DFT results

the gas-phase ion-pair formation e⁻ + Ir(CO)(NO) → Ir(CO)⁺ + NO⁻ + e⁻ by PBE0-D3(BJ)//ωB97X-D3(BJ) (remark: not checked against measurements) → thermochemical threshold energy at 0 K 10.95 eV
ion-pair production in the gas phase (e + CF3OCF3 → CF3⁺ + CF3O⁻ + e), parent molecule: bis(trifluoromethyl) ether by PBE0-D3(BJ)//ωB97X-D3(BJ) (remark: not checked against measurements) → thermochemical threshold energy at 0 K 9.08 eV
gas-phase ion-pair formation e⁻ + InBr3(thf) → InBr3⁻ + THF⁺ + e⁻, thf: tetrahydrofuran by ωB97M-V//ωB97X-D3(BJ) (remark: not checked against measurements) → thermochemical threshold energy at 0 K 7.91 eV
gas-phase ion-pair formation e⁻ + RuCpCl → RuCp⁺ + Cl⁻ + e⁻ by r2SCAN-D4//ωB97X-D3(BJ) (remark: not checked against measurements) → thermochemical threshold energy at 0 K 7.25 eV